First-principles data

Crystal, Space group, System, Functional, Remark, E_surf [J m-2]
AgInS2, Pmn21, "(100) surface, 4.1 Å film", hybrid DFT (HSE06), doubtful: it includes the strain energy of another functional's geometry, 0.23
ordered In₀.₄Ga₀.₆P₀.₈As₀.₂, "Cm, monoclinic", "(010) facet, 4.0 Å thick film", DFT-PBEsol, -, 0.59
CMn₂ScSi₂Y, "Cm, monoclinic", "(010) facet, 5.5 Å thick film", optB88-vdW, doubtful: it includes the strain energy of another functional's geometry, 2.33
ordered Hf₀.₂₅Zr₀.₇₅Sb₀.₅P₀.₅, "P3m1, trigonal", "(112̄0) facet, 7.6 Å thick film", DFT-PBEsol, -, 1.74
SbSc₂Se, "Pnma, orthorhombic", "(100) facet, 13.5 Å thick film", SevenNet-0 (machine-learned potential), -, 0.99
intermetallic AuAgCuIn₃, "C2/m, monoclinic", "(110) facet, 14.1 Å thick film", r²SCAN+SOC, doubtful: it includes the strain energy of another functional's geometry, 0.51
ordered Mg₀.₅Zn₀.₅Se₀.₇₅Te₀.₂₅, "Cm, monoclinic", "(010) facet, 10.4 Å thick film", HISS, doubtful: it includes the strain energy of another functional's geometry, 0.42
sodium tantalum vanadium selenide Na₂TaVSe₄, "P6̄m2, hexagonal", "(112̄0) facet, 6.9 Å thick film", r²SCAN+D3(BJ)-ATM, doubtful: it includes the strain energy of another functional's geometry, 0.94
intermetallic CuZn₃Ga, "Cmcm, orthorhombic", "(010) facet, 5.7 Å thick film", HISS, doubtful: it includes the strain energy of another functional's geometry, 0.97
Cu2SiSe3, Cc, "(010) surface, 17.4 Å film", PBEsol+U, doubtful: it includes the strain energy of another functional's geometry, 0.46
Cr5Ir, P4/mmm, "(110) surface, 4.0 Å film", DFT-PBEsol, doubtful, 3.12
ordered Cd₀.₂₅Zn₀.₇₅S₀.₅Se₀.₅, "Cm, monoclinic", "(010) facet, 4.0 Å thick film", SOGGA, doubtful: it includes the strain energy of another functional's geometry, 0.34
intermetallic SrCa₂Ir, "Cmcm, orthorhombic", "(001) facet, 9.2 Å thick film", hybrid DFT (HSE06), doubtful: it includes the strain energy of another functional's geometry, 0.45
YFe2GeP, I4mm, "(100) surface, 7.7 Å film", SOGGA, doubtful: it includes the strain energy of another functional's geometry, 2.40
SnGe3, R-3, "(11-20) surface, 10.3 Å film", hybrid DFT (HSE06), doubtful: it includes the strain energy of another functional's geometry, 0.66
NPV₃, "Cmcm, orthorhombic", "(110) facet, 11.7 Å thick film", HISS, doubtful: it includes the strain energy of another functional's geometry, 2.34
cerium osmium silicide CeOsSi₃, "I4mm, tetragonal", "(100) facet, 10.4 Å thick film", DFT-PBEsol, -, 1.69
intermetallic W₂Mo, "Cmcm, orthorhombic", "(001) facet, 11.1 Å thick film", DFT (LDA), doubtful: it includes the strain energy of another functional's geometry, 3.70
intermetallic TiAgZnIn, "P4mm, tetragonal", "(110) facet, 8.4 Å thick film", DFT (r2SCAN), -, 1.22
intermetallic CuIn₅, "I4/mcm, tetragonal", "(100) facet, 7.0 Å thick film", hybrid DFT (HSE06), doubtful: it includes the strain energy of another functional's geometry, 0.50
beryllium phosphide BeP₂, "P2₁/c, monoclinic", "(001) facet, 10.3 Å thick film", hybrid DFT (HSE06), -, 1.22
Pt5Ge, C2/m, "(110) surface, 8.9 Å film", DFT (r2SCAN), -, 1.53
L12 Ir₃Ta, -, "(311) facet, 4.7 Å thick film", DFT (LDA), doubtful: it includes the strain energy of another functional's geometry, 4.03
intermetallic Pd₂AuCu₃, "P4/mmm, tetragonal", "(110) facet, 6.4 Å thick film", r²SCAN+rVV10, -, 1.76
intermetallic La₄YCu₅, "P4/mmm, tetragonal", "(110) facet, 7.5 Å thick film", PET-OMat-S (machine-learned potential), "doubtful: the cells may differ in a second way, such as a distortion that only some of them made, so their differences needn't come from the stated change", 0.75
InLaOSe₂, "P4/nmm, tetragonal", "(100) facet, 8.2 Å thick film", MACE-MPA-0 (machine-learned potential), -, 0.41
intermetallic IrRh₂CoAl₄, "R3̄m, rhombohedral", "(112̄0) facet, 6.2 Å thick film", SevenNet-0 (machine-learned potential), -, 1.99
Pb3CdSSe3, Cm, "(010) surface, 8.4 Å film", DFT (r2SCAN), -, 0.27
barium calcium rhenium oxide Ba₂CaReO₆, "I4/m, tetragonal", "(100) facet, 5.9 Å thick film", optB88-vdW, doubtful: it includes the strain energy of another functional's geometry, 1.23
B₅N₄P, "I4̄, tetragonal", "(100) facet, 12.1 Å thick film", DFT-PBEsol, -, 3.79
intermetallic MgZr₂Sn, "I4/mmm, tetragonal", "(100) facet, 4.3 Å thick film", MS1, doubtful: it includes the strain energy of another functional's geometry, 1.38
lanthanum cobalt carbide LaCoC, "P2₁/c, monoclinic", "(001) facet, 11.1 Å thick film", hybrid DFT (HSE06), doubtful: it includes the strain energy of another functional's geometry, 1.34